Formula & Symmetry & expt. & Functional & Result \\
\hline
K₂PbO₃ (potassium plumbate) & P6₃/mcm & - & Boltzmann equation in r2SCAN & proportion of κL due to wave-like phonon tunnelling at 300 K (Boltzmann equation, r2SCAN) 8.63 %; ratio of maximum to minimum directional lattice thermal conductivity at 300 K from the Boltzmann transport equation with the r2SCAN functional 1.70; lowest principal lattice thermal conductivity at 300 K from the phonon Boltzmann equation with r2SCAN force constants 2.50 W m-1 K-1; average frequency-normalised phonon linewidth at 300 K (Boltzmann transport, r2SCAN) 2.61 %; average lattice thermal conductivity at 300 K (r2SCAN) 3.67 W m-1 K-1 \\
As₄Ba₃Si₂ & C2/c & - & Boltzmann equation in r2SCAN+rVV10 & proportion of κL due to wave-like phonon tunnelling at 300 K (Boltzmann equation, r2SCAN) 10.00 %; ratio of maximum to minimum directional lattice thermal conductivity at 300 K from the Boltzmann transport equation with the r2SCAN functional 1.33; lowest principal lattice thermal conductivity at 300 K from the phonon Boltzmann equation with r2SCAN force constants 1.28 W m-1 K-1; average frequency-normalised phonon linewidth at 300 K (Boltzmann transport, r2SCAN) 1.70 %; directionally averaged lattice thermal conductivity κL at 300 K from the r2SCAN phonon BTE 1.42 W m-1 K-1; average lattice thermal conductivity at 300 K for a grain size of 20 nm (r2SCAN+rVV10) 0.741 W m-1 K-1 \\
Al₂BaO₇Sb₂ & R32 & - & Boltzmann equation in r2SCAN & proportion of κL due to wave-like phonon tunnelling at 300 K (Boltzmann equation, r2SCAN) 6.20 %; ratio of maximum to minimum directional lattice thermal conductivity at 300 K from the Boltzmann transport equation with the r2SCAN functional 1.52; lowest principal lattice thermal conductivity at 300 K from the phonon Boltzmann equation with r2SCAN force constants 2.09 W m-1 K-1; r2SCAN average phonon linewidth-to-frequency ratio at 300 K 2.1 %; directionally averaged lattice thermal conductivity κL at 300 K from the r2SCAN phonon BTE 2.82 W m-1 K-1 \\
orthorhombic bismuth metasilicate & Cmc2₁ & - & Boltzmann equation in r2SCAN & proportion of κL due to wave-like phonon tunnelling at 300 K (Boltzmann equation, r2SCAN) 22.60 %; ratio of maximum to minimum directional lattice thermal conductivity at 300 K from the Boltzmann transport equation with the r2SCAN functional 3.00; smallest principal value of the lattice thermal conductivity tensor at 300 K calculated with the r²SCAN functional 1.07 W m-1 K-1; average frequency-normalised phonon linewidth at 300 K (Boltzmann transport, r2SCAN) 4.15 %; directionally averaged lattice thermal conductivity κL at 300 K from the r2SCAN phonon BTE 2.01 W m-1 K-1 \\
CuInSiSe4 & I-4 & - & Boltzmann equation in r2SCAN & proportion of κL due to wave-like phonon tunnelling at 300 K (Boltzmann equation, r2SCAN) 1.45 %; ratio of maximum to minimum directional lattice thermal conductivity at 300 K from the Boltzmann transport equation with the r2SCAN functional 1.43; lowest principal lattice thermal conductivity at 300 K from the phonon Boltzmann equation with r2SCAN force constants 4.39 W m-1 K-1; r2SCAN average phonon linewidth-to-frequency ratio at 300 K 2.0 %; average lattice thermal conductivity at 300 K (r2SCAN) 5.02 W m-1 K-1 \\
O₆Si₂Ti & C2/c & - & Boltzmann equation in r2SCAN & proportion of κL due to wave-like phonon tunnelling at 300 K (Boltzmann equation, r2SCAN) 4.36 %; ratio of maximum to minimum directional lattice thermal conductivity at 300 K from the Boltzmann transport equation with the r2SCAN functional 1.60; smallest principal value of the lattice thermal conductivity tensor at 300 K calculated with the r²SCAN functional 8.69 W m-1 K-1; average frequency-normalised phonon linewidth at 300 K (Boltzmann transport, r2SCAN) 1.20 %; directionally averaged lattice thermal conductivity κL at 300 K from the r2SCAN phonon BTE 10.57 W m-1 K-1 \\
Ac₃O₆Tl & Cmc2₁ & - & Boltzmann equation in r2SCAN & proportion of κL due to wave-like phonon tunnelling at 300 K (Boltzmann equation, r2SCAN) 9.91 %; ratio of the largest to the smallest principal lattice thermal conductivity at 300 K calculated with r2SCAN 1.53; smallest principal value of the lattice thermal conductivity tensor at 300 K calculated with the r²SCAN functional 2.41 W m-1 K-1; r2SCAN average phonon linewidth-to-frequency ratio at 300 K 2.6 %; directionally averaged lattice thermal conductivity κL at 300 K from the r2SCAN phonon BTE 2.85 W m-1 K-1 \\
Ga4SiO8 & C2/m & - & Boltzmann equation in r2SCAN & proportion of κL due to wave-like phonon tunnelling at 300 K (Boltzmann equation, r2SCAN) 4.25 %; ratio of maximum to minimum directional lattice thermal conductivity at 300 K from the Boltzmann transport equation with the r2SCAN functional 2.18; lowest principal lattice thermal conductivity at 300 K from the phonon Boltzmann equation with r2SCAN force constants 7.47 W m-1 K-1; average frequency-normalised phonon linewidth at 300 K (Boltzmann transport, r2SCAN) 2.37 %; average lattice thermal conductivity at 300 K (r2SCAN) 11.31 W m-1 K-1 \\
Cu3AsSe4 & I-42m & - & Boltzmann equation in r2SCAN & proportion of κL due to wave-like phonon tunnelling at 300 K (Boltzmann equation, r2SCAN) 3.01 %; average frequency-normalised phonon linewidth at 300 K (Boltzmann transport, r2SCAN) 3.02 % \\
Al₃CrMg₂S₈ & R3̄m & - & Boltzmann equation in r2SCAN & proportion of κL due to wave-like phonon tunnelling at 300 K (Boltzmann equation, r2SCAN) 3.45 %; average frequency-normalised phonon linewidth at 300 K (Boltzmann transport, r2SCAN) 1.06 % \\
Cl₂I₂Ta & Immm & - & Boltzmann equation in r2SCAN+rVV10 & proportion of κL due to wave-like phonon tunnelling at 300 K (Boltzmann equation, r2SCAN) 2.25 %; ratio of maximum to minimum directional lattice thermal conductivity at 300 K from the Boltzmann transport equation with the r2SCAN functional 6.43; lowest principal lattice thermal conductivity at 300 K from the phonon Boltzmann equation with r2SCAN force constants 0.84 W m-1 K-1; average frequency-normalised phonon linewidth at 300 K (Boltzmann transport, r2SCAN) 1.38 %; directionally averaged lattice thermal conductivity κL at 300 K from the r2SCAN phonon BTE 2.36 W m-1 K-1 \\
ordered ZnTe₀.₅S₀.₅ & R3m & - & Boltzmann equation in r2SCAN+rVV10 & proportion of κL due to wave-like phonon tunnelling at 300 K (Boltzmann equation, r2SCAN) 1.00 %; ratio of maximum to minimum directional lattice thermal conductivity at 300 K from the Boltzmann transport equation with the r2SCAN functional 1.13; lowest principal lattice thermal conductivity at 300 K from the phonon Boltzmann equation with r2SCAN force constants 9.54 W m-1 K-1; average frequency-normalised phonon linewidth at 300 K (Boltzmann transport, r2SCAN) 2.20 %; directionally averaged lattice thermal conductivity κL at 300 K from the r2SCAN phonon BTE 10.39 W m-1 K-1 \\
LiCaAlN2 & P21/c & - & Boltzmann equation in r2SCAN & proportion of κL due to wave-like phonon tunnelling at 300 K (Boltzmann equation, r2SCAN) 5.00 %; ratio of maximum to minimum directional lattice thermal conductivity at 300 K from the Boltzmann transport equation with the r2SCAN functional 1.21; lowest principal lattice thermal conductivity at 300 K from the phonon Boltzmann equation with r2SCAN force constants 8.93 W m-1 K-1; average frequency-normalised phonon linewidth at 300 K (Boltzmann transport, r2SCAN) 1.30 %; average lattice thermal conductivity at 300 K (r2SCAN) 9.92 W m-1 K-1 \\
sphalerite-type cadmium selenide & - & CdSe (hexagonal, P63mc): thermal conductivity 0.09 W/(cm K) & Boltzmann equation in r2SCAN+rVV10 & proportion of κL due to wave-like phonon tunnelling at 300 K (Boltzmann equation, r2SCAN) 2.07 %; ratio of maximum to minimum directional lattice thermal conductivity at 300 K from the Boltzmann transport equation with the r2SCAN functional 1.00; lowest principal lattice thermal conductivity at 300 K from the phonon Boltzmann equation with r2SCAN force constants 7.13 W m-1 K-1; average frequency-normalised phonon linewidth at 300 K (Boltzmann transport, r2SCAN) 2.56 %; average lattice thermal conductivity at 300 K (r2SCAN+rVV10) 7.13 W m-1 K-1 \\
O₄SnZr & Cmmm & - & Boltzmann equation in r2SCAN & proportion of κL due to wave-like phonon tunnelling at 300 K (Boltzmann equation, r2SCAN) 1.23 %; ratio of maximum to minimum directional lattice thermal conductivity at 300 K from the Boltzmann transport equation with the r2SCAN functional 1.62; lowest principal lattice thermal conductivity at 300 K from the phonon Boltzmann equation with r2SCAN force constants 24.21 W m-1 K-1; average frequency-normalised phonon linewidth at 300 K (Boltzmann transport, r2SCAN) 1.27 %; directionally averaged lattice thermal conductivity κL at 300 K from the r2SCAN phonon BTE 29.75 W m-1 K-1; mean phonon thermal conductivity κph at 300 K and 20 nm grain size calculated with the r2SCAN functional 9.47 W m-1 K-1 \\
AgInS₄Sn & Imma & - & Boltzmann equation in r2SCAN & proportion of κL due to wave-like phonon tunnelling at 300 K (Boltzmann equation, r2SCAN) 9.33 %; ratio of maximum to minimum directional lattice thermal conductivity at 300 K from the Boltzmann transport equation with the r2SCAN functional 1.26; lowest principal lattice thermal conductivity at 300 K from the phonon Boltzmann equation with r2SCAN force constants 1.94 W m-1 K-1; average frequency-normalised phonon linewidth at 300 K (Boltzmann transport, r2SCAN) 3.05 %; directionally averaged lattice thermal conductivity κL at 300 K from the r2SCAN phonon BTE 2.23 W m-1 K-1; mean phonon thermal conductivity κph at 300 K and 20 nm grain size calculated with the r2SCAN functional 0.986 W m-1 K-1 \\
CaAl₄O₇ (calcium dialuminate) & C2/c & - & Boltzmann equation in r2SCAN & proportion of κL due to wave-like phonon tunnelling at 300 K (Boltzmann equation, r2SCAN) 7.00 %; ratio of maximum to minimum directional lattice thermal conductivity at 300 K from the Boltzmann transport equation with the r2SCAN functional 1.53; lowest principal lattice thermal conductivity at 300 K from the phonon Boltzmann equation with r2SCAN force constants 7.98 W m-1 K-1; r2SCAN average phonon linewidth-to-frequency ratio at 300 K 1.2 %; directionally averaged lattice thermal conductivity κL at 300 K from the r2SCAN phonon BTE 9.66 W m-1 K-1 \\
ordered GaSb₀.₅P₀.₅ & I4̄2d & - & Boltzmann equation in r2SCAN+rVV10 & proportion of κL due to wave-like phonon tunnelling at 300 K (Boltzmann equation, r2SCAN) 1.00 %; ratio of maximum to minimum directional lattice thermal conductivity at 300 K from the Boltzmann transport equation with the r2SCAN functional 1.13; lowest principal lattice thermal conductivity at 300 K from the phonon Boltzmann equation with r2SCAN force constants 25.09 W m-1 K-1; average frequency-normalised phonon linewidth at 300 K (Boltzmann transport, r2SCAN) 0.50 %; average lattice thermal conductivity at 300 K (r2SCAN+rVV10) 27.2 W m-1 K-1 \\
Ruddlesden-Popper Ba2ZrO4 & I4/mmm & - & Boltzmann equation in r2SCAN & proportion of κL due to wave-like phonon tunnelling at 300 K (Boltzmann equation, r2SCAN) 8.31 %; ratio of maximum to minimum directional lattice thermal conductivity at 300 K from the Boltzmann transport equation with the r2SCAN functional 1.34; lowest principal lattice thermal conductivity at 300 K from the phonon Boltzmann equation with r2SCAN force constants 2.95 W m-1 K-1; average frequency-normalised phonon linewidth at 300 K (Boltzmann transport, r2SCAN) 4.47 %; average lattice thermal conductivity at 300 K (r2SCAN) 3.61 W m-1 K-1 \\
Ga2AlN3 & Imm2 & - & Boltzmann equation in r2SCAN & proportion of κL due to wave-like phonon tunnelling at 300 K (Boltzmann equation, r2SCAN) 0.07 %; ratio of maximum to minimum directional lattice thermal conductivity at 300 K from the Boltzmann transport equation with the r2SCAN functional 1.31; lowest principal lattice thermal conductivity at 300 K from the phonon Boltzmann equation with r2SCAN force constants 113.78 W m-1 K-1; r2SCAN average phonon linewidth-to-frequency ratio at 300 K 0.3 %; directionally averaged lattice thermal conductivity κL at 300 K from the r2SCAN phonon BTE 126.73 W m-1 K-1 \\
BaSb₂O₆ (barium antimonate) & Cmcm & - & Boltzmann equation in r2SCAN & proportion of κL due to wave-like phonon tunnelling at 300 K (Boltzmann equation, r2SCAN) 7.51 %; ratio of maximum to minimum directional lattice thermal conductivity at 300 K from the Boltzmann transport equation with the r2SCAN functional 1.87; lowest principal lattice thermal conductivity at 300 K from the phonon Boltzmann equation with r2SCAN force constants 4.82 W m-1 K-1; average frequency-normalised phonon linewidth at 300 K (Boltzmann transport, r2SCAN) 1.44 %; average lattice thermal conductivity at 300 K (r2SCAN) 6.24 W m-1 K-1 \\
GaPSZn & R3m & - & Boltzmann equation in r2SCAN+rVV10 & proportion of κL due to wave-like phonon tunnelling at 300 K (Boltzmann equation, r2SCAN) 0.31 %; ratio of maximum to minimum directional lattice thermal conductivity at 300 K from the Boltzmann transport equation with the r2SCAN functional 1.07; lowest principal lattice thermal conductivity at 300 K from the phonon Boltzmann equation with r2SCAN force constants 33.13 W m-1 K-1; average frequency-normalised phonon linewidth at 300 K (Boltzmann transport, r2SCAN) 1.16 %; directionally averaged lattice thermal conductivity κL at 300 K from the r2SCAN phonon BTE 33.91 W m-1 K-1 \\
AlCuSeTe & Cc & - & Boltzmann equation in r2SCAN & proportion of κL due to wave-like phonon tunnelling at 300 K (Boltzmann equation, r2SCAN) 1.27 %; ratio of maximum to minimum directional lattice thermal conductivity at 300 K from the Boltzmann transport equation with the r2SCAN functional 1.17; smallest principal value of the lattice thermal conductivity tensor at 300 K calculated with the r²SCAN functional 6.10 W m-1 K-1; average frequency-normalised phonon linewidth at 300 K (Boltzmann transport, r2SCAN) 1.55 %; directionally averaged lattice thermal conductivity κL at 300 K from the r2SCAN phonon BTE 6.57 W m-1 K-1 \\
monticellite (calcium magnesium orthosilicate) & Pnma & thermal conductivity 3.19 W/(m K) (monticellite, 298 K) & Boltzmann equation in r2SCAN & proportion of κL due to wave-like phonon tunnelling at 300 K (Boltzmann equation, r2SCAN) 6.22 %; ratio of maximum to minimum directional lattice thermal conductivity at 300 K from the Boltzmann transport equation with the r2SCAN functional 1.52; smallest principal value of the lattice thermal conductivity tensor at 300 K calculated with the r²SCAN functional 5.09 W m-1 K-1; average frequency-normalised phonon linewidth at 300 K (Boltzmann transport, r2SCAN) 1.55 %; directionally averaged lattice thermal conductivity κL at 300 K from the r2SCAN phonon BTE 6.84 W m-1 K-1 \\